Computed values

We ran r2SCAN+rVV10 on an I atom (bonded to Ta; one of 5 alike) of intact adsorbed TaI5 on (101) face of alpha-cristobalite SiO₂ carrying 4.9 hydroxyls per square nanometre as single silanols (adsorbate coverage of 0.61 per nm²) and found that its bond length I-Ta is 2.68 Å and its height above the adsorbate-free surface's top heavy atom is 1.5 Å.